DFT results

With PBEsol+DMFT, we obtain for monoclinic IrCo$_3$Ni (space group No. 8) a long-time d-shell moment in the paramagnet (maximum over sites) of 1.022 Bohr magnetons, a max. instantaneous d moment of 1.691 Bohr magnetons and a QP mass enhancement of 2.344.
Calculations on a neutral S vacancy (next to 4 In) in MnSnIn4S8 (space group R3m) (28-atom cell) with PBEsol+DMFT (remark: not the ground state) yield a long-time d-shell moment in the paramagnet (maximum over sites) of 1.574 Bohr magnetons and a max. instantaneous d moment of 2.267 Bohr magnetons.
Calculations on cubic Mg$_{26}$MnSe$_{27}$ (space group No. 216) with PBEsol+DMFT yield a long-time d-shell moment in the paramagnet (maximum over sites) of 4.836 Bohr magnetons and a max. instantaneous d moment of 4.854 Bohr magnetons.
Calculations on a (001)-oriented film of Co$_2$Ni (around 10 Å thick, {100} surface in the parent cubic setting) with PBEsol+DMFT yield a long-time d-shell moment in the paramagnet (maximum over sites) of 1.572 Bohr magnetons and a max. instantaneous d moment of 1.855 Bohr magnetons.
With PBEsol+DMFT, we obtain for monoclinic Co$_2$Pd$_2$PtMn$_4$ (space group No. 12) a long-time d-shell moment in the paramagnet (maximum over sites) of 3.596 Bohr magnetons and a max. instantaneous d moment of 3.747 Bohr magnetons.
Calculations on Re8CrFeSi6 (space group I-42m) with PBEsol+DMFT yield a long-time d-shell moment in the paramagnet (maximum over sites) of 1.377 Bohr magnetons and a max. instantaneous d moment of 2.363 Bohr magnetons.
With PBEsol+DMFT, we obtain for Pd substituting for Pt in Hf6PtBi (space group Pm-3) (1 in 4) a long-time d-shell moment in the paramagnet (maximum over sites) of 0.002 Bohr magnetons and a max. instantaneous d moment of 0.850 Bohr magnetons.
With PBEsol+DMFT, we obtain for monoclinic RuAgO$_4$ (space group No. 15) a long-time d-shell moment in the paramagnet (maximum over sites) of 0.235 Bohr magnetons and a max. instantaneous d moment of 1.673 Bohr magnetons.
Calculations on tetragonal Fe$_6$GaSi (space group No. 123) with PBEsol+DMFT yield a long-time d-shell moment in the paramagnet (maximum over sites) of 2.369 Bohr magnetons and a max. instantaneous d moment of 2.634 Bohr magnetons.
Calculations on Mn substituting for Co in Fe9Co2Pt (space group P4/mmm) (1 in 4) with PBEsol+DMFT yield a long-time d-shell moment in the paramagnet (maximum over sites) of 2.162 Bohr magnetons and a max. instantaneous d moment of 2.700 Bohr magnetons.
Calculations on the (110) surface plane of tetragonal Pt$_4$Pd$_4$Zn (space group No. 139) (5.8 Å slab) with PBEsol+DMFT yield a long-time d-shell moment in the paramagnet (maximum over sites) of 0.057 Bohr magnetons, a max. instantaneous d moment of 0.704 Bohr magnetons and a QP mass enhancement of 1.046.
With PBEsol+DMFT, we obtain for substitutional Mo on the Ta site (site 2 of 2) in orthorhombic TaIr (space group No. 51) (1-in-12 replacement) a long-time d-shell moment in the paramagnet (maximum over sites) of 0.095 Bohr magnetons and a max. instantaneous d moment of 1.750 Bohr magnetons.
With PBEsol+DMFT, we obtain for a neutral Ag-on-Cu antisite in tetragonal AgCuAsO$_4$ (space group No. 82) (28 atoms/cell) a long-time d-shell moment in the paramagnet (maximum over sites) of 0.893 Bohr magnetons and a max. instantaneous d moment of 0.963 Bohr magnetons.
Calculations on neutral interstitial Si in triclinic CrSi$_4$P$_4$ (space group No. 1) (36 atoms/cell) with PBEsol+DMFT yield a long-time d-shell moment in the paramagnet (maximum over sites) of 2.187 Bohr magnetons and a max. instantaneous d moment of 2.677 Bohr magnetons.
Calculations on hexagonal MgMn$_2$Zn$_3$Se$_6$ (space group No. 189) with PBEsol+DMFT yield a long-time d-shell moment in the paramagnet (maximum over sites) of 4.798 Bohr magnetons and a max. instantaneous d moment of 4.819 Bohr magnetons.
With PBEsol+DMFT, we obtain for tetragonal VMoO$_5$ (space group No. 85) a long-time d-shell moment in the paramagnet (maximum over sites) of 0.946 Bohr magnetons and a max. instantaneous d moment of 1.610 Bohr magnetons.
With PBEsol+DMFT, we obtain for a (010) film of TaMoSi (about 12 Å thick ({100} on the underlying tetragonal axes), with V for the outermost Ta) a long-time d-shell moment in the paramagnet (maximum over sites) of 0.997 Bohr magnetons, a max. instantaneous d moment of 2.129 Bohr magnetons and a QP mass enhancement of 1.369.
With PBEsol+DMFT, we obtain for Ga substituting for Pt (site 1 of 3) in Pt5Ni4Cu (space group P4/mmm) (20% Ga) a long-time d-shell moment in the paramagnet (maximum over sites) of 0.368 Bohr magnetons and a max. instantaneous d moment of 1.064 Bohr magnetons.
With PBEsol+DMFT, we obtain for the (100) surface plane of tetragonal TaCoNi (space group No. 107) (7.8 Å slab) a long-time d-shell moment in the paramagnet (maximum over sites) of 0.642 Bohr magnetons, a max. instantaneous d moment of 1.515 Bohr magnetons and a QP mass enhancement of 1.795.
Calculations on substitutional Mo on the Ta site in wolframite-type ScTaO$_4$ (1-in-4 replacement) with PBEsol+DMFT yield a long-time d-shell moment in the paramagnet (maximum over sites) of 0.873 Bohr magnetons and a max. instantaneous d moment of 1.625 Bohr magnetons.
Calculations on rhombohedral V$_2$Mn$_3$Ru$_3$ (space group No. 160) with PBEsol+DMFT yield a long-time d-shell moment in the paramagnet (maximum over sites) of 3.488 Bohr magnetons and a max. instantaneous d moment of 3.676 Bohr magnetons.
Calculations on monoclinic Co$_3$C$_2$Se$_2$O$_{10}$ (space group No. 12) with PBEsol+DMFT yield a long-time d-shell moment in the paramagnet (maximum over sites) of 2.885 Bohr magnetons and a max. instantaneous d moment of 2.907 Bohr magnetons.
With PBEsol+DMFT, we obtain for a neutral missing W atom (site 1 of 2) in hexagonal W$_2$Rh$_3$Co$_3$ (space group No. 187) (24 atoms/cell) a long-time d-shell moment in the paramagnet (maximum over sites) of 0.455 Bohr magnetons and a max. instantaneous d moment of 1.558 Bohr magnetons.
With PBEsol+DMFT, we obtain for a (010)-oriented film of Fe$_2$C (approximately 10 Å thick, with Cr on the outermost Fe sites) a long-time d-shell moment in the paramagnet (maximum over sites) of 3.623 Bohr magnetons and a max. instantaneous d moment of 3.846 Bohr magnetons.